* Ru₃Y₃GeAs₂ (space group #189): r2SCAN meta-GGA heat of formation -1.01 eV per atom
* LiCa2AlC2 (space group Ibam): r2SCAN+rVV10 V/N 13.7 Å³ per atom